First-principles data

DFT-HSE06 run on TiWIrCu (Pm) finished: calculated band gap = 0.00 eV
DFT-r2SCAN run on Cu2CdSiO4 (Ama2, orthorhombic) finished: volume = 12.0 Å³ per atom
PET-OMat-S (machine-learned potential) run on CoNiSi2 (P21, monoclinic), +3.6% shear strain between [010] and [001] finished: energy relative to the unstrained cell = 4.034 meV/atom, shear stress = 3.170 GPa
DFT-PBEsol run on Cs2FeF6 (P-3m1, trigonal), no spin finished: volume = 17.4 Å³ per atom